Calculated properties

When AlBiO2S (P4mm, #99) is calculated with SevenNet-l3i5 (machine-learned potential), the E_f is -1.64 eV/atom.